optB88-vdW//rev-vdW-DF2 gives the reaction SiN(CH3)2* → N(CH3)2* + Si* on Si/Ti-terminated Ti5Si3(0001) (remark: the same calculation in rev-vdW-DF2 missed its lab check; the program warned about an electronic state) an energy barrier for the surface reaction from the adsorbed initial state of 0.99 eV.
HISS predicts that a substitutional technetium impurity at the indium site in bixbyite indium oxide (In site with 6 O ligands, mean bond length 2.19 Å, net spin moment 2 μB when the charge is +2 and 3 μB when it is +1, metastable geometry at charge +1) (remark: such values missed their lab check) has a Franck–Condon shift dFC in charge state +2, from the geometry of charge state +1 of 1.21 eV, a Huang–Rhys factor in charge state +2, starting from the geometry of charge state +1 of 27, an effective phonon energy ħΩ in charge state +2, along the +2/+1 configuration coordinate of 41 meV, a Franck–Condon shift dFC in charge state +1, from the geometry of charge state +2 of 1.37 eV, a Huang–Rhys factor in charge state +1, starting from the geometry of charge state +2 of 32 and an effective phonon energy ħΩ in charge state +1, along the +2/+1 configuration coordinate of 40 meV.
RPBE on rescaled r2SCAN geometries gives vacancy-trapped bromine in palladium [Fm-3m, #225] (Br coordination: 12 Pd, incl. E_f(vacancy), Br source: HBr, H2 released) (remark: not checked against measurements; run without spin, though r2SCAN would give the crystal moments) a solution energy E_sol excluding zero-point energy of 1.92 eV and a dissolution energy with r2SCAN zero-point correction of 1.90 eV.
PBEsol ΔSCF on r2SCAN+rVV10 geometries gives an O atom (bonded to 3 Ti of the surface; one of 2 alike) of reacted RuO4 (split into ORu (on Ti) and 3 × O (on Ti)) on clean (0001) surface of titanium (θ = 0.84 nm⁻²) (remark: its lab check passed, but had no case like this; other products may be lower) a binding energy of the O 1s photoemission line (zero at the Fermi level, calibrated using one measured line) of 530.60 eV.
HSE06 predicts that the complex formed by a substitutional beryllium impurity at the gallium site and a substitutional zirconium impurity at the gallium site in beta-gallium oxide (charge +1, spin 1/2, on the Ga site with 4 O at a mean 1.84 Å and the Ga site with 6 O at a mean 2.00 Å, about C1 symmetry, nucleus: O with 1 Be at 1.61 Å and 2 Ga at 1.83 to 1.95 Å, 2.67 Å from the atom with the most spin) has an oxygen-17 hyperfine interaction tensor eigenvalue closest to zero of 1.16 MHz, a principal component of A(¹⁷O) with the second-largest magnitude of 1.35 MHz, a largest-magnitude principal value of the ¹⁷O hyperfine tensor of -10.5 MHz and a core-polarization contribution to the ¹⁷O isotropic hyperfine coupling constant of 3.03 MHz.
r2SCAN on HSE06 geometries gives the complex formed by a substitutional fluorine impurity at the oxygen site and silicon on the hafnium site in zircon-type hafnium silicate (charge 0, spin 1/2, about C1 symmetry, nucleus: O with 1 Si at 1.61 Å and 1 Hf at 2.04 Å, 2.49 Å from the atom with the most spin) (remark: in a test radical the isotropic part was over 25% off the all-electron value) an isotropic ¹⁷O HFCC of -30.6 MHz and a ¹⁷O anisotropic hfi parameter (A∥ − a)/2 of -5.88 MHz.
r2SCAN-D4/SMD//B3LYP-D4 predicts that the aqueous cleavage of the Ti-O bond of TiF3-OSi(OH)3 (a cluster model of a silicate of Ti) by HF2⁻ (3 further explicit waters, etchant at 1 mol/L, a path on which the metal first binds the new group) (remark: this method missed its lab check; in ωB97M-V/SMD it lies below a neighboring minimum, so is no barrier from that side; includes the metal's uptake of water; the metal may hold too few waters; forms with a further bridge, which can be much lower, were left out) has a ΔG‡ for H transfer via TS3 measured from the separated reactants at 25 °C of -99.9 kJ mol⁻¹.
RPBE on r2SCAN geometries gives a substitutional gallium impurity at the nickel site in trinickel silicide [Pm-3m, #221] (remark: not checked against measurements) a solution energy of Ga relative to bulk Ga and bulk Ni of 0.23 eV.
RPBE predicts that Cu substituting for Mo at the coincidence interface of tetragonal MoSi2(110) with β-Si3N4(0001) (one solute atom per 0.53 nm², matched at 3:1 surface cells, rotated by 29.9°, Si3N4 strained by 3.1% and 2.8%) (remark: the same calculation in r2SCAN missed its lab check; an idealized interface, with no sites tried inside the Si3N4; the fracture surfaces are metastable) has a change in ideal work of separation per segregant atom, Rice-Wang thermodynamic model, segregant on the MoSi2 fracture surface (negative if embrittling) of 0.37 eV.
rev-vdW-DF2 with HSE06 band edges predicts that arsenic at an interstitial site in stibnite antimony trisulfide [Pnma, #62] (chemical potentials referenced to the elemental phases) (remark: a lower state may be missing; not checked against measurements) has a defect formation energy E^f for a mid-gap Fermi level of 1.25 eV and an equilibrium charge state for a mid-gap Fermi level of 1 e.
DD-PBE0 on HSE06 geometries predicts that the complex formed by a substitutional boron impurity at the silicon site and carbon on the silicon site in 3C-silicon carbide [F-43m, #216] (3C polytype, charge 0, spin 1/2, about Cs symmetry, nucleus: C with 4 C at 1.57 to 1.68 Å, part of the defect, 1.57 Å from the atom with the most spin) has an isotropic HFCC for ¹³C of -21.2 MHz, a ¹³C anisotropic hyperfine parameter b (A∥ = a + 2b) of 0.73 MHz and an integrated spin magnetization in the atom's Voronoi volume of -0.006 electrons.
PBEsol on r2SCAN+rVV10 geometries predicts that a short-circuited TiN(111)/ZrO2(001)/TiN(111) capacitor with a polar Pca2_1 film and Ti-terminated electrodes (8 cation planes thick, rock-salt TiN strained to fit the film, abrupt single-domain model, polarization counted from cubic fluorite, with 1/2 O removed and 1/2 N added for each outermost cation at its top interface, at the top electrode) (remark: the same calculation in r2SCAN+rVV10 missed its lab check; a band edge is near the Fermi level in r2SCAN+rVV10, so carriers may spill into the film; electrons in the film probably pin an interface's barrier; includes any change in the interface's bonding) has a change in electron Schottky barrier height on polarization reversal (P away from minus toward the electrode) of 0.62 eV.
r2SCAN ΔSCF on r2SCAN+rVV10 geometries predicts that a C atom (in C2H6Al; bonded to 3 H and Al) of the adsorbed product of the step O-H* + AlMe3 → O-AlMe2* + CH4 on hydroxylated monoclinic HfO2(-111) surface (2.3 terminal OH/nm², 2.3 bridging OH/nm²) (θ = 0.76 nm⁻²) (remark: not checked against measurements; the product may have lower forms) has a C 1s binding energy shift relative to C bonded to 3 H and Al in gas-phase trimethylaluminum of -1.10 eV, an initial-state contribution to the C 1s core-level shift relative to C bonded to 3 H and Al in gas-phase AlMe3 of -0.21 eV and a screening contribution to the C 1s CLS relative to gas-phase trimethylaluminum (C bonded to 3 H and Al) of -0.89 eV.
optB86b-vdW on r2SCAN geometries predicts that a substitutional iridium impurity at the palladium site in palladium silicide [P-62m, #189] (lowest-energy inequivalent site, rich limits bounded by the elemental phases or spontaneous vacancy formation, competing compounds not considered) (remark: not checked against measurements) has a dissolution energy of Ir from bulk Ir (Pd-rich) of 0.32 eV and a dissolution energy of Ir from bulk Ir (Si-rich) of -0.69 eV.
r2SCAN+rVV10 gives the band of the antisymmetric C-H stretch of CH3 bonded to C (2 modes per cell) at the reacting site after the step EtSH → SEt* + H* (EtSH dissociates at a bond to H) on clean (110) surface of tungsten (cell area 1.1 nm²) (remark: such values missed their lab check in r2SCAN+rVV10; the product may have lower forms) an intensity-weighted band center in the harmonic approximation of 3093 cm^-1, an anharmonic wavenumber estimated from a Morse potential of 2965 cm^-1 and a vibrational wavenumber in the harmonic approximation with hydrogen exchanged for deuterium of 2291 cm^-1.
r2SCAN with HSE06 band edges gives a substitutional rhenium impurity at the zirconium site in ordered Hf0.5Zr0.5O2 [Cmmm, #65] (remark: spin-orbit coupling matters here, and is left out; less sure for a partly filled d or f shell; the host's gap may be too narrow) a (0/-) defect level above the top of the valence band of 4.19 eV, a (0/-) defect level below the bottom of the conduction band of 1.11 eV, a (-/2-) defect level above the top of the valence band of 4.63 eV and a (-/2-) defect level below the bottom of the conduction band of 0.67 eV.